Within DFT (PBEsol), the neutral Zr self-interstitial in Zr2N2O (space group I4/mmm, tetragonal) (25-atom cell, from the pure elements) is found to have a formation enthalpy of 1.43 eV.
A neutral W vacancy in WMn2Si (space group P4/mmm) (32-atom cell, from the pure elements) was studied in DFT (PBEsol), where its formation enthalpy equals 2.77 eV.
A neutral Ge-on-Sn antisite (site 2 of 4) in Sn2Ge5 (space group P1) (28-atom cell, Sn-rich) was studied in PET-MAD-S 1.6 (machine-learned potential), where its formation enthalpy equals -0.10 eV.
Within hybrid DFT (HSE06), a neutral Rh vacancy (next to 3 Cu and 9 Rh) in Rh3Cu (space group P-6m2) (36-atom cell, Cu-rich) (remark: doubtful: it includes the strain energy of another functional's geometry) is found to have a formation enthalpy of 1.86 eV.